Calculated properties

Q: What does DD-PBE0 + transition-state theory with r2SCAN prefactors give for H_O (one H on an O site) in amorphous In-Ga-Zn oxide with In:Ga:Zn = 4:1:1 (mean across sites) (remark: a learned potential made the glass; not checked against measurements; in r2SCAN it would probably ionise first at some sites)?
A: The log10 k_hop(100 °C) in s⁻¹, minimum-Ea transfer of H from a metal cation to a lattice oxygen giving OH, charge state +1 is -2.0.

Q: What does PBE0-D3(BJ)//ωB97X-D3(BJ) give for the gas-phase protolysis NbCp(CO)4 + HCOOH → Nb(HCOO)(CO)4 + CpH (remark: the same calculation in ωB97M-V missed its lab check on transition metals' reaction enthalpies)?
A: The ΔH of reaction at 298 K is 96.9 kJ/mol.

Q: What does HSE06 ΔSCF on r2SCAN geometries give for a Zn atom (neighbours O at 1.92, 1.95, 1.97 and 2.13 Å; nearest metal Zn at 2.94 Å; 2.45 Å from the defect) at interstitial H (charge +1; as a hydroxyl; nearest metals Zn at 2.4 Å, Zn at 2.4 Å, Zn at 2.5 Å, Zn at 2.8 Å and Zn at 2.8 Å) in amorphous indium zinc oxide with an atomic In:Zn ratio of 1:5 (remark: not checked against measurements; a learned potential made the glass; without the cell's charged background, about 0.2 eV higher per unit of positive charge)?
A: The core-electron binding energy shift ΔCEBE of Zn 2p from the Zn mean in the defect-free film is -0.11 eV.

Q: What does HSE06 hybrid DFT give for B on Si's site next to B on Si's site in Si2N2O (space group Cmc21) (charge -1, spin 1/2, about C1 symmetry, nucleus: B with 1 O at 1.46 Å and 3 N at 1.55 to 1.68 Å, part of the defect, 1.68 Å from the atom with the most spin) (remark: in a test radical the isotropic part was over 25% off the all-electron value)?
A: The smallest-magnitude ¹¹B A-tensor principal component is -11.0 MHz, the principal ¹¹B hyperfine coupling constant with the second-largest absolute value is -16.5 MHz, the ¹¹B hyperfine tensor eigenvalue of largest magnitude is -17.7 MHz and the core-polarization correction to the ¹¹B Fermi-contact hyperfine coupling is 1.85 MHz.

Q: What does r2SCAN meta-GGA give for Ga at the Σ5 (001) twist grain boundary in bcc Mo (substituting on the most compressed Mo site, one solute atom per 0.99 nm²) (remark: this method missed its lab check)?
A: The E_seg relative to a substitutional site in bulk Mo (negative if bound) is -0.35 eV.

Q: What does r2SCAN meta-GGA give for an In atom (bonded to 4 O; 3.09 Å from the defect) at interstitial H (charge -1; as a hydroxyl; nearest metals Ga at 2.5 Å, In at 2.7 Å, Ga at 2.7 Å, In at 2.9 Å and Ga at 3.1 Å) in amorphous indium gallium zinc oxide with an atomic ratio of In:Ga:Zn = 3:1:1 (remark: not checked against measurements; a learned potential made the glass; it may ionize in a larger cell; metals trap two of the electrons, and in HSE06 such forms are almost never as stable as charge +1; includes a lasting rearrangement of the glass; without the cell's charged background, about 0.2 eV higher per unit of positive charge; with the core hole its sign may differ)?
A: The initial-state In 1s core-level shift (CLS) from the mean In binding energy in the defect-free film is -0.14 eV and the In 1s BE shift (initial state only, same atom, defective minus pristine) is 0.03 eV.

Task: estimate the DFT (PBEsol) result for decohesion at a (100) layer of tin atoms substituting for iron in cubic Fe (iron) (space group Im-3m) (1 Sn per 4 primitive in-plane unit cells (planar density 3.22 × 10¹⁴ cm⁻²), electrically neutral cell, fracture plane between layers initially 1.39 Å apart) (remark: this method missed its lab check).
Answer: change in relaxed cleavage energy per tin atom (energy of segregation from the crystal to the cleaved surface, negative means embrittlement) -2.69 eV and relaxed (W_sep − W_sep,pure)/W_sep,pure -22.3 %

Task: estimate the r2SCAN meta-GGA result for diamond (Fd-3m) with Bi on 0.781% of the C sites (1.4×10²¹ cm⁻³) (periodic array of neutral dopants, at the undoped r2SCAN lattice).
Answer: ⟨Δa/a⟩ expected on full cell relaxation 0.977 % and ratio of linear lattice strain to dopant concentration, ε/N 7.05 Å^3

Task: estimate the PBEsol on r2SCAN+rVV10 geometries result for a vacuum-separated HfO2 (111) slab containing 6 cation planes and constructed from the non-centrosymmetric orthorhombic structure (space group Pca2_1) (polar axis c, with 1 × (OH⁻ added on the positive face and H⁺ added on the negative face), doped with 1 Ti for Hf per 45 Å² cell, dopants in the outermost cation layer at the polarization's negative face) (remark: not checked against measurements; sensitive to the arrangement of H).
Answer: doping-induced change in the vacuum level difference (positive polar surface minus negative polar surface) -0.10 eV

Task: estimate the HSE06 on r2SCAN geometries result for an O atom (bonded to 1 Ga and 3 Zn; 3.50 Å from the defect) at interstitial H (charge -1; as a hydroxyl; nearest metals Zn at 2.2 Å, Zn at 2.3 Å, Zn at 2.3 Å, Zn at 2.4 Å and Zn at 2.5 Å) in amorphous gallium zinc oxide with an atomic Ga:Zn ratio of 1:5 (remark: such values missed their lab check; a learned potential made the glass; it may ionize in a larger cell; metals trap two of the electrons, and in HSE06 such forms are almost never as stable as charge +1).
Answer: ¹⁷O quadrupolar coupling constant C_Q -2.43 MHz

Q: What does LAK on r2SCAN+rVV10 geometries give for Mo-site-doped 2H-MoS2 (P63/mmc) with an atomic ratio Zr/(Mo + Zr) of 2% (3.7×10²⁰ cm⁻³) (layered bulk, neutral dopants in a periodic supercell, undoped r2SCAN+rVV10 lattice parameters, without SOC) (remark: not checked against measurements; its carriers just fill a band of the ordered array, and might be free in a random alloy)?
A: The calculated Δ(EC − EV) on doping for the host-like band edges is -0.067 eV.

Task: estimate the ωB97X-D3(BJ) result for gaseous CoCp(CO)(NMe3)⁺ (doublet, cation of: carbonyl(cyclopentadienyl)(trimethylamine)cobalt).
Answer: net Hirshfeld charge on the Co atom 0.18 e, Cp ligand charge (Hirshfeld) 0.26 e, charge on the carbonyl ligand from Hirshfeld population analysis 0.14 e, Hirshfeld charge on the trimethylamine ligand 0.42 e, Hirshfeld ρs(Co) 0.97 and sum of Hirshfeld atomic spin populations over the Cp ligand 0.02

Task: estimate the HSE06 on r2SCAN+rVV10 geometries result for wurtzite AlN with Ti on 2.08% of the cation sites and C on 2.08% of the anion sites (stress-free, one quasi-random Al47TiCN47 cell, lowest unconstrained path found for polarization reversal in 48 formula units) (remark: not checked against measurements).
Answer: polarisation switching barrier 89.2 meV per formula unit

Task: estimate the DFT-LDA result for anatase TiO2:Gd,Ta (1 Gd and 1 Ta at Ti sites, 16-formula-unit cell) (relaxed to zero stress, lowest-energy configuration sampled, SG P1, axes as in ideal anatase, a ≤ b) (remark: the same calculation in PBEsol on the r2SCAN+rVV10 structure missed its lab check).
Answer: ε∞,aa 6.51, ion-clamped dielectric constant along b 6.44 and clamped-ion dielectric constant in the c direction 5.89

Q: What does RPBE on rescaled rev-vdW-DF2 geometries give for one gallium atom incorporated on the scandium sublattice in the outermost plane of the scandium-terminated (010) face of ScSi (in the c < a < b setting) (remark: the same calculation in rev-vdW-DF2 missed its lab check on pure metals; run without spin, though it may be magnetic; reference state: run without spin, though it may be magnetic)?
A: The seg. energy (ref. like site at depth 4.8 Å, negative favors this site) is -1.05 eV.

Task: estimate the RPBE result for the Rh(111)/Si-terminated 3C-SiC(111) coincidence interface containing Sn (A = 0.75 nm² per solute, coincidence lattice of 4:3 surface meshes, azimuthal rotation 30°, SiC strained by 0.7% and 0.7%) (remark: not checked against measurements; an idealized interface, with no sites tried inside the SiC).
Answer: minimum segregation energy over all sites, relative to a substitutional site in bulk Rh (negative if bound) -0.12 eV

Task: estimate the r2SCAN ΔSCF on r2SCAN+rVV10 geometries result for a Cl atom (bonded to 3 La of the surface; accepting an H bond from O) of reacted SiHCl3 (split into Cl2HSi (on O) and Cl (on La)) on hydroxylated hexagonal La2O3(0001) with a surface OH concentration of 10.0 × 10¹⁴ cm⁻² (at a coverage of 0.83/nm²) (remark: not checked against measurements; one of several forms of this termination; the surface is metastable, as it has a lower form; other products may be lower; a little less sure, as it converged slowly).
Answer: Cl 2p3/2 binding energy shift relative to Cl bonded to Si in gas-phase SiHCl3 -4.93 eV and final-state effect on the Cl 2p3/2 core-electron binding energy shift from Cl bonded to Si in gaseous SiHCl3 -1.67 eV

Task: estimate the rev-vdW-DF2//r2SCAN+rVV10 result for ZnEt2 adsorbed on bare Ge(111), with adatoms and rest atoms (2×2) (coverage 0.60 per nm², reacted: split into ZnC2H5 (on Ge) and C2H5 (on Ge), 1 Zn-C bond opened) (remark: the same calculation in r2SCAN+rVV10 missed its lab check; other products may be lower).
Answer: adsorption energy of the reacted state relative to the gas-phase molecule (negative if exothermic) -1.57 eV

Q: What does PBEsol ΔSCF on r2SCAN geometries give for Mg on Ga's site next to interstitial H in zinc-blende GaAs (space group F-43m) (charge 0, atom: As with 1 H at 1.52 Å and 3 Ga at 2.46 to 2.49 Å, 1.5 Å from the defect) (remark: such values missed their lab check; one k-point can split like atoms by about 0.3 eV)?
A: The As 3d core-electron binding energy shift (ΔCEBE) relative to the pristine lattice is 0.59 eV.

Task: estimate the HSE06 hybrid DFT result for substitutional Pt on the Ge site in cristobalite-like germanium diselenide (space group I-42d) (remark: spin-orbit coupling matters here, and is left out; less sure for a partly filled d or f shell; a charge may not be stable; the host's gap may be too narrow).
Answer: (2−/3−) defect level above the top of the valence band 2.21 eV, (2−/3−) defect level below the bottom of the conduction band 0.24 eV, (3−/4−) defect level above the top of the valence band 2.40 eV and (3−/4−) defect level below the bottom of the conduction band 0.05 eV

Task: estimate the RPBE//r2SCAN+rVV10 result for the reaction La-O-H* + TiCl4 → La-O-TiCl3* + HCl (next cycle's ligand exchange; following O-H* + LaCp3 → O-La(C5H5)2* + CpH and then O-La(C5H5)2* + H2O → O-La(C5H5)(OH)* + CpH and then O-La(C5H5)(OH)* + H2O → O-La(OH)2* + CpH; the grafted La is bonded to two O and two OH of the surface) on (101) surface of α-cristobalite SiO2 with 4.9 Q³ silanols per nm² (cell area 1.63 nm²) (remark: not checked against measurements; the starting surface has a lower form).
Answer: ΔE_ads of the pre-reaction complex (negative when bound) -0.76 eV, E(separated products) − E(separated reactants) -0.55 eV, energy of the separated products relative to the separated reactants for the best site identified -0.19 eV, ΔE_rxn from separated reactants to products still adsorbed on the surface -0.46 eV and E_des of the gas-phase product -0.09 eV

Task: estimate the HISS result for an As vacancy with added N near the interface of Al2O3 on Ga-terminated GaAs(001) (1.7 Å into the GaAs from interface 1, the upper cation-terminated (001) face of GaAs against Al2O3) (remark: one site in one model; shallow levels aren't counted).
Answer: stable charge state q at EF = EV (GaAs) 0.00 e and stable charge state for the Fermi level at the GaAs conduction band minimum -1 e

Task: estimate the PBEsol on HSE06 geometries result for N on the B site in h-boron nitride (space group P63/mmc) (at the measured lattice, charge -1, spin 1/2, about Cs symmetry, nucleus: N with 2 B at 1.38 Å, 2.19 Å from the atom with the most spin) (remark: a lower, rearranged state exists; the sign means little, as η is near 1).
Answer: CQ(¹⁴N) -1.73 MHz

Q: What does PBEsol on HSE06 geometries give for substitutional Y on the Al site paired with an Al vacancy in AlN (aluminum nitride) (charge -1, spin 1, about Cs symmetry, nucleus: Al with 4 N at 1.86 to 1.90 Å, 1.86 Å from the atom with the most spin, mean of 2 alike) (remark: the isotropic part lacks core polarization)?
A: The isotropic component of the aluminum-27 hyperfine interaction is -10.7 MHz and the axial part b of the aluminum-27 hyperfine interaction (A∥ = A_iso + 2b) is 0.53 MHz.

Task: estimate the HISS result for a regular As-As bond with added H and F near the interface of Al2O3 on As-terminated In0.5Ga0.5As(001) (1.2 Å into the In0.5Ga0.5As from interface 1, the upper As-terminated (001) face of In0.5Ga0.5As against Al2O3) (remark: one site in one model; one charge is only metastable; includes a wider rearrangement of the stack; the same calculation in HSE06 missed its lab check).
Answer: (+1/0) charge transition level above the VBM of In0.5Ga0.5As -0.12 eV and (0/-2) charge transition level above the VBM of In0.5Ga0.5As 1.38 eV

Task: estimate the transition-state theory on rev-vdW-DF2//r2SCAN+rVV10 result for the reaction WF6 → WF5* + F* (dissociative adsorption) on bare InAs(110) surface (1.57 nm² supercell) (remark: r2SCAN+rVV10 missed its lab check on barriers).
Answer: log10 of the surface reaction rate constant in s⁻¹, starting from the adsorbed state, at 300 °C 4.9 and log10 of the surface reaction rate constant in s⁻¹, starting from the adsorbed state, at 400 °C 6.1

Q: What does rev-vdW-DF2 give for subsurface interstitial O under the Si-terminated C49-TiSi2(021) surface (axes a < c < b, the most weakly bound atom of an adsorbed layer of 9.8 O atoms/nm² (8 per cell), with the others left on the surface, most stable site 2.37 to 4.73 Å deep) (remark: the real surface would probably be partly covered by its own adatoms; the layer reconstructs the surface, and other reconstructions may be lower; a whole plane shifted sideways, so it may depend on the slab's size)?
A: The height of the oxygen atom over the uppermost atoms of the pristine surface is -3.72 Å, the shortest O–Si distance is 1.69 Å, the shortest O–Ti distance is 1.99 Å, the shortest distance from this oxygen atom to another oxygen atom of the layer is 4.49 Å and the net charge on oxygen (Bader partitioning) is -1.63 e.

Q: What does TASK on r2SCAN+rVV10 geometries give for a shorted metal-ferroelectric-metal structure of Pca2_1 HfO2(001) with Ti-terminated TiN(111) as top and bottom electrodes (8 cation planes thick, rock-salt TiN strained to fit the film, abrupt single-domain model, polarization counted from cubic fluorite, with 1/2 O removed for each outermost cation at its top interface, at the top electrode) (remark: the same calculation in r2SCAN+rVV10 missed its lab check; electrons in the film probably pin an interface's barrier; includes any change in the interface's bonding)?
A: The n-type SBH difference between polarization states (away from minus toward the electrode) is 1.27 eV.

Task: estimate the r2SCAN+rVV10 result for the reaction Si-C + H2S → Si-SH + H-C of one molecule with one Si-C bond in H-free amorphous silicon oxycarbide with 9 at.% C (Si42C10O64 model) (reaction at Si having 2 Si–O and 2 Si–C bonds, cleaving a representative 1.88 Å bond to C that is 4-fold coordinated by Si at 87°, 109° and 139° to the cleaved bond) (remark: not checked against measurements; the glass is a bond-switching model).
Answer: energy of the pre-reaction complex relative to the gas-phase molecule and the bare glass -0.46 eV

Task: estimate the DFT (PBEsol) result for interstitial Mo in cubic BAs (space group F-43m) (neutral) (remark: from a small supercell, whose images affect the defect strongly).
Answer: radial distance R of the 4 nearest B atoms from Mo 2.15 Å and radial distance R of the 6 nearest As atoms from Mo 2.54 Å

Q: What does DFT-LDA give for a (001)-oriented rock-salt MgO/ZnO superlattice (alternating 3 and 1 cation layers, zero stress, space group P4/mmm, pseudocubic axes with a ≤ b) (remark: the same calculation in r2SCAN+rVV10 missed its lab check)?
A: The soft-mode frequency ωs in the a direction is 350 cm⁻¹, the b-axis soft-mode frequency is 350 cm⁻¹, the c-axis soft-mode frequency is 238 cm⁻¹, the soft-mode share of the a-axis lattice permittivity is 0.60, the soft-mode share of the b-axis lattice permittivity is 0.60 and the fractional soft-mode contribution to ε_ion along c is 0.21.

Q: What does rev-vdW-DF2 give for an ordered monolayer of the amine C10H6F17N (R-NH2 → RNH2*, R = 1H,1H,2H,2H-perfluorodecyl) on adsorbate-free α-Al2O3(1-102) (coverage 3.08 molecules nm⁻², 3 per surface cell) (remark: this kind of calculation missed its lab check)?
A: The monolayer height, measured from the uncoated surface's highest atom to the molecules' highest atom with H omitted is 12.3 Å.